Q: What does optB88-vdW//rev-vdW-DF2 give for the reaction Al(iPr-amd)Cl* → Al(iPr-amd)* + Cl* on Al-terminated Ni2Al3(10-11) (iPr-amd: N,N'-diisopropylacetamidinate) (remark: this method puts whole depositions too far uphill)?
A: The energy change of the surface reaction, each species adsorbed on its own is 0.26 eV.

Task: estimate the optB88-vdW//rev-vdW-DF2 result for the reaction Ru(C6H6)(chd)* → Ru(cyclo[CH2CHCHCHCHCH])(C6H6)* + H* on Ru(10-11) (chd: 1,3-cyclohexadiene) (remark: this method puts whole depositions too far uphill; an adsorbate's ring lies on the surface, and has nearly left its metal).
Answer: energy change of the surface reaction, each species adsorbed on its own -3.38 eV

Q: What does RPBE//rev-vdW-DF2 give for the reaction CH3OH* → CH3O* + H* on Rh(211) precovered with 1.7 hfac per nm² (1.78 nm² cell, hfac: hexafluoroacetylacetonate) (remark: not checked against measurements; the layer has a lower arrangement that the search missed; the search may have missed a lower arrangement of the layer)?
A: The energy change of the surface reaction, each species adsorbed on its own is -0.17 eV.

Task: estimate the r2SCAN+rVV10//rev-vdW-DF2 result for CH2CNHCH* → CH2CNHC* + H* on Ni(111) (remark: not checked against measurements).
Answer: energy change of the surface reaction, each species adsorbed on its own 0.15 eV

Q: What does RPBE//rev-vdW-DF2 give for the decomposition step of surface-bound cyclic C(CHC)CHCHCHCH to cyclic C(CC)CHCHCHCH plus adsorbed H on Al/Ru-terminated RuAl(110) (remark: not checked against measurements)?
A: The energy change of the surface reaction, each species adsorbed on its own is 0.13 eV.

Q: What does RPBE//r2SCAN+rVV10 give for the reaction SiH2Cl2(g) + H* → SiH2Cl* + HCl(g) (exchange with a surface group; the molecule's Si atom gives one of its own H atoms to the leaving group, and takes the surface's) at a surface Al atom on H-covered AlN(0001) (H on three top atoms in four, 1.00 nm² cell) (remark: not checked against measurements; other bonds change too)?
A: The ΔE_rxn (separated reactants → separated products) is -0.15 eV.

Task: estimate the RPBE//rev-vdW-DF2 result for the reaction HI* + O* → OH* + I* on Co/Si-terminated CoSi2(110) (remark: not checked against measurements).
Answer: energy change of the surface reaction, each species adsorbed on its own -0.55 eV

Q: What does r2SCAN+rVV10 give for the reaction P-O + HBr → P-Br + H-O of one molecule with one P-O bond in phosphosilicate glass with one P to eight Si (modelled as Si32P4O74) (at one 1.54 Å bond picked as typical, with the attacked P bonded to 4 O, and the leaving O to 1 P and 1 Si at an angle of 157° to the bond) (remark: this method missed its lab check on reaction energies; the glass is a bond-switching model)?
A: The energy of the product minus that of the free molecule plus the empty glass is 1.08 eV.

Q: What does RPBE//rev-vdW-DF2 give for the reaction CH2CCHNH2* → CH2CCHNH* + H* on Al/Cu-terminated θ-CuAl2(101) (remark: not checked against measurements)?
A: The energy change of the surface reaction, each species adsorbed on its own is -0.39 eV.

Q: What does RPBE//r2SCAN+rVV10 give for the etch step (*N)(*O)2Si(NH2) + H2O(g) → (*N)(*O)2Si(OH) + NH3(g) (H2O replacing NH2) on amorphous Si2N2O with 1.7 NH2, 3.4 OH and 3.4 NH per nm² (at the Si that starts bonded to O at 1.63, O at 1.64, N at 1.71 and N at 1.72 Å, whose 1.71 Å bond breaks, 1.18 nm² cell) (remark: not checked against measurements; its edge-sharing tetrahedra may be unusually reactive; one patch of a glass that a learned potential made; one site of one small amorphous model; the surface is metastable, as it has a lower form)?
A: The ΔE (separated reactants → separated products) is -0.34 eV, the ΔE (separated reactants → adsorbed products) is -0.50 eV and the desorption energy of the gas-phase product is 0.16 eV.

Q: What does rev-vdW-DF2//r2SCAN+rVV10 give for the reaction C(CH3)3* → H* + CH2C(CH3)2(g) (β-hydride elimination; the group's β H atom goes to a surface P atom that is bonded to its site) at two bonded surface atoms (In-C(CH3)3 and bare P) on otherwise clean InP(110) (1.47 nm² cell) (remark: not checked against measurements)?
A: The reaction energy to the separated products is 0.81 eV.

Q: What does optB88-vdW//rev-vdW-DF2 give for the reaction ZrI* + H* → Zr* + HI* on Al-terminated D023-ZrAl3(110) (remark: this method puts whole depositions too far uphill)?
A: The energy change of the surface reaction, each species adsorbed on its own is 2.56 eV.